{"formula": "monoclinic Ga1 In1 S2 Se1", "sg": "Cm", "case": "+2.25% equibiaxial strain in (001)", "xc": "MACE-MPA-0 (machine-learned potential)", "remark": "without LO-TO splitting", "highest zone-center phonon [cm⁻¹]": 305}
{"formula": "Hf5TiS6", "sg": "P-62m", "case": "+1% biaxial strain in the (0001) plane", "xc": "hybrid DFT (HSE06)", "remark": "without LO-TO splitting", "highest zone-center phonon [cm⁻¹]": 361}
{"formula": "TiNiGe", "sg": "P4/nmm", "xc": "DFT-PBEsol", "remark": "without LO-TO splitting", "highest zone-center phonon [cm⁻¹]": 311}
{"formula": "cubic La1 S4 Sc3", "sg": "Pm-3m", "case": "-1.5% equibiaxial strain in (001)", "xc": "HSE12", "remark": "without LO-TO splitting", "highest zone-center phonon [cm⁻¹]": 418}